formula  symmetry  theory  result
samarium disilicate (Sm2Si2O7)  P2_1/c  r²SCAN  stiffness coefficient c11 268 GPa; stiffness coefficient c12 50.2 GPa; stiffness coefficient c13 57.1 GPa; stiffness coefficient c22 199 GPa; stiffness coefficient c23 68.3 GPa; stiffness coefficient c33 246 GPa
neptunium tetraboride (NpB4)  P4/mbm  r²SCAN  N(EF) with SOC 0.23 per eV per atom
PuCoGa  P-62m  r²SCAN  net magnetization 1.45 μB/atom
BaSr2Zn2Si2  R-3m  r²SCAN+rVV10  abs(CQ) for Sr 9.60 MHz; highest ν_NQR(Sr) 1.60 MHz; zz component of the Zn electric-field-gradient tensor in its principal axis system 9.78 ×10²¹ V/m²; Zn-site field-gradient asymmetry parameter 0.00; abs(CQ) for Zn 28.9 MHz; highest ν_NQR(Zn) 8.66 MHz